With DFT (r2SCAN), we obtain for Ra2IrH4 (space group P42/mnm) a largest site-resolved magnetic moment of 0.06 μB, a Js of 0.08 T and a magnitude of the spin polarisation P at the Fermi energy of 28 %.